When Au3Ag2 (Immm) is calculated with DFT (PBEsol), the ρ is 15.93 g/cm3, the mean nearest-neighbour distance is 2.854 Å, the a-axis lattice constant is 2.854 Å, the b lattice parameter is 4.105 Å, the c is 14.36 Å and the average nearest-neighbor distance at the 14-coordinate Ag site is 3.043 Å. We ran r2SCAN+rVV10 on PbSi5C6 (C222) and found that its orientationally averaged effective hole mass (harmonic average) is 0.486 m0.